rhombohedral Y2Se3 (R-3) | r2SCAN | formation energy per atom: -2.19 eV per atom
tetragonal TaIrNi2 (P4/mmm) | PBEsol | formation energy per atom: -0.47 eV per atom